DFT (PBEsol) gives monoclinic Rb₂Li₂ThO₄ [C2/m] a ΔHf of -2.3 eV atom⁻¹.
HSE06 hybrid DFT predicts that BaSrAl4O8 [P-31m] has a ΔHf of -3.2 eV atom⁻¹.
DFT-LDA predicts that tetragonal Si₃Ge₂Sn [I4̄m2] (remark: doubtful: it includes the strain energy of another functional's geometry) has a ΔHf of 0.1 eV atom⁻¹.
DFT (PBEsol) predicts that rhombohedral Ca₂Zn₃O₅ [R3m] has a ΔHf of -1.9 eV atom⁻¹.
r2SCAN+D4 gives tetragonal LaO₂ [I4/mmm] a ΔHf of -2.7 eV atom⁻¹.
MS2 predicts that orthorhombic CaSn₃Se₄ [Cmmm] (remark: doubtful: it includes the strain energy of another functional's geometry) has a ΔHf of -0.8 eV atom⁻¹.
DFT (PBEsol) predicts that tetragonal Na₂MgSiS₄ [I4̄2m] has a ΔHf of -1.1 eV atom⁻¹.
WC gives Mg2Cd2STe3 [Cm] a ΔHf of -0.7 eV atom⁻¹.
vdW-DF-cx predicts that rhombohedral HgGa₄Bi₄Te [R3m] (remark: doubtful: it includes the strain energy of another functional's geometry) has a ΔHf of 0.0 eV atom⁻¹.
WC gives Y2CuIn [Fm-3m] (remark: doubtful: it includes the strain energy of another functional's geometry) a ΔHf of -0.3 eV atom⁻¹.
DFT (PBEsol) predicts that Ag3Bi [Pmmn] has a ΔHf of 0.0 eV atom⁻¹.
DFT-LDA gives IrPtCu [P4/nmm] a ΔHf of 0.0 eV atom⁻¹.
r2SCAN meta-GGA gives hexagonal cobalt carbodiimide (CoCN₂) [P6₃/mmc] a ΔHf of 0.2 eV atom⁻¹.
mBEEF predicts that cubic cobalt digermanide (CoGe₂) [Fm3̄m] (remark: doubtful: it includes the strain energy of another functional's geometry) has a ΔHf of -0.2 eV atom⁻¹.
DFT (PBEsol) predicts that orthorhombic V₂Fe [Cmcm] has a ΔHf of -0.2 eV atom⁻¹.
DFT (PBEsol) predicts that orthorhombic Ba₄N₂Se [Cmcm] has a ΔHf of -0.9 eV atom⁻¹.
PBEsol+SOC gives MgSiPSb [Cc] (remark: doubtful: it includes the strain energy of another functional's geometry) a ΔHf of -0.2 eV atom⁻¹.
WC predicts that Zn3AsBrCl2 [Pm] has a ΔHf of -0.7 eV atom⁻¹.
mBEEF predicts that monoclinic BaSr₃Mg₂As₂P₂ [Cm] has a ΔHf of -1.2 eV atom⁻¹.
PET-MAD-S 1.6 (machine-learned potential) predicts that orthorhombic Sn₂Sb₃As₃ [Fmm2] has a ΔHf of 0.0 eV atom⁻¹.
SevenNet-0 (machine-learned potential) gives monoclinic Tl₇Sn₃ [C2/m] (remark: doubtful: it relaxed to a cell whose proportions differ from the given one's by over 8%) a ΔHf of 0.0 eV atom⁻¹.
SevenNet-l3i5 (machine-learned potential) predicts that LaPdGa6 [P4/mmm] has a ΔHf of -0.5 eV atom⁻¹.
DFT (PBEsol) predicts that monoclinic InSbS [P2₁/m] has a ΔHf of -0.3 eV atom⁻¹.
DFT (PBEsol) predicts that tetragonal Zn₄Cu₂Ga [I4/mmm] has a ΔHf of 0.0 eV atom⁻¹.